Task: estimate the hybrid DFT (HSE06) result for H_i in the interfacial region of SiO2 on Si(110) (d = 0.1 Å into Si from interface 2, 2-fold Si coordination for q = +1, 1-fold for q = -1) (remark: one site in one model; a metastable level; this method missed its lab check).
Answer: ε(0/-1) − E_VBM, Si 0.56 eV, CTL (0/-1) depth below the Si CBM 0.56 eV, Et − Ev (0/-1), a-SiO2 4.16 eV and trap depth below the conduction band of amorphous SiO2, 0/-1 transition 3.31 eV

Task: estimate the r²SCAN+rVV10 result for the reaction O-H* + TiBr4 → O-TiBr3* + HBr on methylated amorphous SiO2 with 2.8 Si-CH3/nm² and 1.4 OH/nm² (model of SiOCH) (1.45 nm² supercell) (remark: not checked against measurements; one patch of a glass that a learned potential made; the slab may have a lower form).
Answer: energy change of reaction from isolated reactants to adsorbed products -0.50 eV, overall reaction energy, separated reactants to separated products -0.19 eV, overall reaction energy, separated reactants to separated products (annealed surface) -0.29 eV and by-product desorption energy 0.31 eV

Q: What does DFT (r2SCAN) give for C on O's site in bixbyite In2O3 (Ia-3) (charge +2, C1 symmetry, atom: the defect's C, with 2 O and 2 In as neighbours)?
A: The Einstein frequency along the stiffest axis (all other atoms fixed) is 1173 1/cm, the Einstein-oscillator wavenumber ν̃_E for one atom vibrating along its second-stiffest axis in an otherwise rigid lattice is 1037 1/cm and the Einstein-oscillator wavenumber ν̃_E for one atom vibrating along its axis of smallest force constant in an otherwise rigid lattice is 455 1/cm.

Q: What does PBE0-D4//rev-vdW-DF2 give for solid Co(C6H10O)(C5H5) (C6H10O has SMILES C=CCOCC=C) (molecular crystal, space group P21/c, 4 formula units per primitive cell) (remark: the same calculation in rev-vdW-DF2 missed its lab check on differences between like compounds)?
A: The static sublimation energy without vibrational contributions is 89.4 kJ/mol, the heat of sublimation at 298 K (approximated as static energy − 2RT) is 84.5 kJ/mol and the D4 term of the sublimation energy excluding zero-point and thermal effects is 90.1 kJ/mol.

Task: estimate the PBEsol ΔSCF on r²SCAN+rVV10 geometries result for a surface Ru atom (bonded to 6 Al and 4 Ru, and to O of the adsorbate; level with the adsorbate-free surface's top heavy atom) beside intact adsorbed acetic acid on RuAl(110) (clean surface) (at a coverage of 1.00/nm²) (remark: its lab check passed, but had no case like this; its calibration, in a metal, may not carry over).
Answer: BE(Ru 3d5/2) relative to the Fermi edge with single-line experimental calibration 278.68 eV

Q: What does DFT (PBEsol) give for interstitial H at the (101) twin boundary in MnP-type NiSi (one solute atom per 1.01 nm²) (remark: not checked against measurements; the fracture surfaces are metastable)?
A: The Rice-Wang change in cleavage work per impurity atom (negative when embrittling), impurity left in place on cleavage is -0.41 eV.

Task: estimate the scalar-relativistic r²SCAN result for a two-atom system of uncharged Fe and Y in free space (unrestricted formalism, lowest electronic state obtained).
Answer: mean-square total spin ⟨S²⟩ at a distance of 2 Å 1.41

Task: estimate the r²SCAN+rVV10 result for a freestanding 6-cation-layer (001) slab cleaved from bulk C2/m β-Ga2O3 (indices based on a 12.2 × 3.0 × 5.8 Å unit cell, 2×1 supercell, coverage of 2 HF per 37 Å² on each side) (remark: not checked against measurements).
Answer: bulk-referenced out-of-plane strain between cation planes 1 and 2 (labeled from the surface, two-face average) -0.3 %, bulk-referenced out-of-plane strain between cation planes 2 and 3 (labeled from the surface, two-face average) -0.1 % and bulk-referenced out-of-plane strain between cation planes 3 and 4 (labeled from the surface, two-face average) -0.1 %

Q: What does DFT (r2SCAN) give for a single water molecule incorporated molecularly or as two hydroxyl groups in amorphous indium gallium zinc oxide (In:Ga:Zn = 3:1:2) (at a site beside a void where it rests at charge 0 as two hydroxyls, with O bonded to Zn at 1.97 Å, Zn at 2.04 Å, In at 2.34 Å, and O bonded to Zn at 1.95 Å, Zn at 2.16 Å, In at 2.28 Å) (remark: a learned potential made the glass; not checked against measurements, and a related check on crystals missed; one site in one model; includes a lasting rearrangement of the glass)?
A: The energy of two hydroxyls relative to the intact molecule is -0.14 eV.

Task: estimate the r²SCAN + a Boltzmann size-effect model result for TiNi2Cu (Pmmn) (top surface (001), transport along [100], monocrystalline, completely diffuse boundary scattering, cell chosen with a < b) (remark: not checked against measurements; its bulk resistivity comes from a calculation that missed its lab check).
Answer: electrical resistivity at T = 295 K for a square cross-section interconnect line with 5 nm width 29.4 μΩ-cm, electrical resistivity at T = 295 K for a square cross-section interconnect line with 10 nm width 19.4 μΩ-cm and electrical resistivity at T = 295 K for a square cross-section interconnect line with 20 nm width 14.5 μΩ-cm

Task: estimate the RPBE//r²SCAN+rVV10 result for the etch step (*Si)2(*SiH)SiH + Cl2(g) → (*Si)(*SiH)SiHCl + *SiCl (Cl2 breaking the Si-Si back bond) on Si(100)(2×1)-H, one H atop each dimer atom (1.18 nm² surface cell) (remark: r2SCAN+rVV10 missed its lab check on barriers; a lower path may exist; other bonds change too; the saddle covers only part of the step).
Answer: intrinsic activation energy (relative to the adsorbed reactant) 0.65 eV, energy of the transition state relative to the isolated reactants 0.75 eV, reverse activation energy 1.96 eV and Ea,overall (largest rise from any state to a later one) 0.75 eV

Q: What does harmonic transition-state theory on r²SCAN+rVV10//rev-vdW-DF2 give for the reaction Ti(C6H6)* → Ti(cyclo[CCHCHCHCHCH])* + H* on Al-terminated Al3Ti(110) (remark: the same calculation in rev-vdW-DF2 missed its lab check on barriers)?
A: The log10 of the forward rate coefficient in s⁻¹ at 200 °C is -5.5, the log10 of the forward rate coefficient in s⁻¹ at 300 °C is -2.3 and the log10 of the forward rate coefficient in s⁻¹ at 400 °C is -0.1.

Q: What does ωB97X-D3(BJ) give for gaseous RuCpMe⁺ (doublet, cation of: (cyclopentadienyl)(methyl)ruthenium)?
A: The q_Hirshfeld(Ru) is 0.62 e, the Hirshfeld fragment charge of Cp is 0.39 e, the Hirshfeld fragment charge of the CH3 ligand is 0.00 e, the integrated spin density on the Ru atom (Hirshfeld partitioning) is 0.81, the Hirshfeld ρ_spin(Cp) is 0.09 and the net Hirshfeld spin population (α − β) on Me is 0.11.

Q: What does r²SCAN+rVV10 give for monoclinic (P21/c) ZrO2 with La on 6.25% of the cation sites, Gd on 6.25% of the cation sites and compensating vacancies on 3.12% of the O sites (stress-free, one quasi-random Zr28La2Gd2O62 cell) (remark: not checked against measurements)?
A: The shortest lattice parameter of the pseudocubic cell is 5.179 angstrom, the bpc (apc ≤ bpc ≤ cpc) is 5.263 angstrom and the longest pseudocubic axis is 5.322 angstrom.

Q: What does rev-vdW-DF2 give for AlI3* on Al/Ir-terminated IrAl(110) precovered with 7.8 Cl*/nm² (surface cell area 1.02 nm²) (remark: the layer rearranges into a higher form than its reference, and a lower one may exist)?
A: The total net Bader charge summed over the adsorbate atoms is 0.48 e, the work function change upon adsorption, ΔΦ is 0.53 eV and the highest-frequency harmonic mode of the adsorbate is 387 1/cm.

Task: estimate the optB88-vdW//r²SCAN+rVV10 result for the reaction O-H* + Hf(NMe2)4 → O-Hf(NMe2)3* + HNMe2 (Hf(NMe2)4 = tetrakis(dimethylamido)hafnium) at a full inhibitor layer of trimethoxy(propyl)silane (bound by Si(nPr)(OMe)3 + H* → SiC5H13O2* + CH4O; 2.5 per nm²), less one molecule per cell, on a-HfO2 slab with 6.7 surface OH per nm² (1.19 nm² supercell) (remark: not checked against measurements; one patch of a glass that a learned potential made; the top may be a constrained point on the way into the layer).
Answer: apparent barrier (transition state vs. separated reactants) -0.57 eV and transition-state destabilization by the inhibitor (positive if raised), inhibited minus uninhibited surface at their respective best sites 1.44 eV